DFT results

wurtzite GaP was studied in WC, where its enthalpy of formation equals -0.39 eV/atom. As measured, GaP (F-43m) has a formation enthalpy of -103.8 kJ/mol (from red phosphorus).